formula & symmetry & system & theory & remark & result \\
\hline
MgCu2SiS4 & Pmn21 & Hf substituting for Mg, 1 in 4 & hybrid DFT (HSE06) & - & substitutional energy 2.62 eV \\
Ta$_{2}$Al & - & slab model of the (101) surface, approximately 10 Å thick & DFT (r2SCAN) & - & E$_{vac}$ − E$_{F}$ 4.19 eV \\
karrooite (magnesium dititanate) & Cmcm, No. 63 & $\mathrm{Cu_{Mg}}$, substituted fraction x = 1/6 & r2SCAN+rVV10 & doubtful: it includes the strain energy of another functional's geometry & substitutional energy 5.27 eV \\
Na3BrI2 & I4/mmm & (110) surface, 6.3 Å film & WC & - & electron affinity χ 2.39 eV \\